Au4Ca2Ba (Immm) was studied in r²SCAN, where its n(Ba 5p) per atom summed over filled states equals 6.0, its occupied Ba 5p band centre relative to EF equals -13.99 eV, its n(Au 5d) per atom summed over filled states equals 9.8 and its occupied Au 5d band centre relative to EF equals -4.58 eV. C16H20Cl2NiO10 (P-1) was studied in r2SCAN+rVV10, where its magnetization equals 0.049 T. Within r2SCAN+U, Fe2GdRaO5 (P4/mmm) is found to have a Fe–O nearest-neighbor distance of 2.01 angstrom, a Gd–O nearest-neighbor distance of 2.45 angstrom and a Ra–O nearest-neighbor distance of 2.81 angstrom. Within r²SCAN, GdLi3As2 (P-3m1) is found to have an E(VB) − E(VB−1) in the spin channel of the valence-band maximum of 0.08 eV. Within r²SCAN, KPO2NH (R-3) is found to have a B0 of 36 GPa. Zr4Ag (I4/mmm) was studied in r²SCAN, where its Zr–Ag nearest-neighbor distance equals 3.03 angstrom and its shortest Zr–Zr distance equals 3.16 angstrom. Within r²SCAN, Nb3YS6 (P63/mcm) is found to have a conduction-band effective mass of 0.53 m₀. Within r2SCAN+U shifted to the HSE06 gap, GeVMoO6 (Pc) is found to have a long-wavelength index of refraction of 2.65, a high-frequency dielectric constant ε∞ of 7.01, a real refractive index (589 nm) of 1.80, a birefringence Δn at long wavelengths of 0.036, a birefringence at 589 nm of 1.361 and a direct absorption edge (α = 1 μm⁻¹) of 1.47 eV. Y2BaTe4 (Pnma) was studied in r2SCAN+rVV10, where its electron mass parallel to the b-axis equals 0.25 m₀, its electron mass parallel to the c-axis equals 0.64 m₀ and its me* along a equals 1.1 m₀. Li2NiSnP2O8 (P21/m) was studied in r2SCAN+U, where its n(Ni 3d) per atom summed over filled states equals 8.2, its Ni 3d-band center vs. VBM (occupied states) equals -3.50 eV, its n(Sn 5s) per atom summed over filled states equals 1.8, its Sn 5s-band center vs. VBM (occupied states) equals -3.61 eV, its n(Sn 5p) per atom summed over filled states equals 1.0 and its Sn 5p-band center vs. VBM (occupied states) equals -4.33 eV. Within r2SCAN+rVV10, In3Te (I4/mmm) is found to have a bandwidth of hyperbolic dispersion of 0.00 eV and an absorptive part ε2 of the interband dielectric function averaged from 800 to 2500 nm of 60. Within r²SCAN, YMg4Pt (Pmma) is found to have a bare Drude plasma energy of 3.84 eV, a smallest principal Drude plasma energy ħω_p of 2.72 eV, a position of the lowest plasmon resonance of 11.17 eV, a −ε′/ε″ (633 nm) of 0.70, an absorptance averaged over the solar spectrum in the opaque limit of 32 % and a daylight transmission at 10 nm thickness of 29 %.